DFT results

Within r²SCAN, In3Sc2Y (P4/mmm) is found to have a magnetic moment of 0.00 μB per atom. Ga9Ir3Y2 (Cmcm) was studied in r²SCAN, where its mean Bader charge (Y) equals 1.65 e, its mean Bader charge (Ir) equals -1.54 e and its mean Bader charge (Ga) equals 0.15 e. Y2InP (R-3m) was studied in r2SCAN+rVV10, where its nearest neighbours (Y–P) equals 2.77 Å and its nearest neighbours (Y–In) equals 3.24 Å. Within r2SCAN+U+rVV10, I4MoOTl (C2) is found to have an electrons per atom (filled shells, Tl 6s) of 2.0, a band centre from the valence band top (filled shells, Tl 6s) of -4.16 eV, an electrons per atom (filled shells, Tl 6p) of 0.8, a band centre from the valence band top (filled shells, Tl 6p) of -2.30 eV, an electrons per atom (filled shells, Mo 4d) of 4.2 and a band centre from the valence band top (filled shells, Mo 4d) of -4.04 eV. C4H6N2O (Fdd2) was studied in r2SCAN+rVV10, where its nearest neighbours (H–N) equals 1.04 Å, its nearest neighbours (C–H) equals 1.08 Å, its nearest neighbours (C–O) equals 1.28 Å and its nearest neighbours (C–N) equals 1.34 Å. Within r²SCAN, CScSnTi2 (P4/mmm) is found to have a states at Fermi level with spin-orbit coupling of 0.60 per eV per atom. F7In3Si (Cm) was studied in r2SCAN+rVV10, where its nearest neighbours (Si–F) equals 1.67 Å and its nearest neighbours (In–F) equals 2.29 Å. GaNi9Sr2 (Cmmm) was studied in r²SCAN, where its field gradient Vzz (Sr) equals 5.74 ×10²¹ V/m², its field gradient's asymmetry (Sr) equals 0.18, its quadrupole coupling size (Sr) equals 42.3 MHz, its highest NQR line (Sr) equals 7.04 MHz, its field gradient Vzz (Ga) equals 8.87 ×10²¹ V/m² and its field gradient's asymmetry (Ga) equals 0.58.